Simulation summary

At the rev-vdW-DF2 level, In$_3$AlSb$_2$As$_2$ (#25) (remark: doubtful: it includes the strain energy of another functional's geometry) shows a formation energy from the elements of -0.16 eV atom⁻¹.
At the vdW-DF3-opt1 level, In$_3$Ga$_2$Al$_2$As$_7$ (#119) shows a formation energy from the elements of -0.30 eV atom⁻¹.
At the DFT-r2SCAN level, NaLi$_3$Cu$_4$S$_4$ (#12) shows a formation energy from the elements of -0.80 eV atom⁻¹.
According to vdW-DF3-opt1, In$_5$As$_3$Sb$_2$ (#160) (remark: doubtful: it includes the strain energy of another functional's geometry) has a formation energy from the elements of -0.12 eV atom⁻¹.
According to optB88-vdW, MgLa$_3$Y$_2$ (#123) has a formation energy from the elements of 0.00 eV atom⁻¹.
At the r²SCAN+D3(BJ) level, Cd$_5$Se$_2$Te$_3$ (#160) (remark: doubtful: it includes the strain energy of another functional's geometry) shows a formation energy from the elements of -0.59 eV atom⁻¹.
At the DFT-r2SCAN level, Li$_4$HgN$_2$ (#166) shows a formation energy from the elements of -0.38 eV atom⁻¹.
At the DFT-PBEsol level, NdCoSi3 (I4mm) shows a formation energy from the elements of -0.78 eV atom⁻¹.
At the DFT-r2SCAN level, BaSrCdP$_2$ (#36) shows a formation energy from the elements of -1.12 eV atom⁻¹.
At the DFT-r2SCAN level, Sn$_2$Ge$_9$Si (#156) shows a formation energy from the elements of 0.05 eV atom⁻¹.
At the TM level, MoIn$_4$ (#229) shows a formation energy from the elements of 0.08 eV atom⁻¹.
According to BEEF-vdW, LiSnAs (#166) has a formation energy from the elements of -0.38 eV atom⁻¹.